Simulation summary

Crystal & Case & Theory & Remark & Change in adsorption energy from the clean surface (positive if weaker) [eV] \\
\hline
SiH3N(CH3)2 adsorbed on a silicon-terminated Mo3Si(110) slab precovered with 16.3 oxygen atoms per nm² & slab area 1.35 × 10⁻¹⁴ cm² per cell & rev-vdW-DF2 & this method missed its lab check on clean surfaces; the surface itself rearranges; the layer rearranges into a lower form than its reference; it may split as it lands; the search may have missed a lower arrangement of the layer; may include a further rebuilding of the surface; it binds differently on the clean surface & 0.04 \\
RhCl(CO)2 on the Si-terminated RhSi(011) surface (MnP type, axes b < a < c) with a precoverage of 7.6 I per nm² & slab area 1.58 × 10⁻¹⁴ cm² per cell & optB88-vdW//rev-vdW-DF2 & the same calculation in rev-vdW-DF2 missed its lab check on clean surfaces; it may split as it lands; it binds differently on the clean surface & 2.02 \\
AlCl3 adsorbed on (111)-oriented, Al/Sc-terminated Al3Sc after prior adsorption of 4.3 N(CH3)2 per nm² & slab area 1.16 × 10⁻¹⁴ cm² per cell & optB88-vdW//rev-vdW-DF2 & the same calculation in rev-vdW-DF2 missed its lab check on clean surfaces; the layer rearranges into a higher form than its reference, and a lower one may exist; it binds differently on the clean surface & 0.41 \\
Ir(acac)(CO)2 adsorbed on Ir(211) precovered with 2.2 Si per nm² & 1.82 nm² cell, acac: acetylacetonate & r2SCAN+rVV10//rev-vdW-DF2 & the same calculation in rev-vdW-DF2 missed its lab check on clean surfaces; it binds differently on the clean surface & 1.06 \\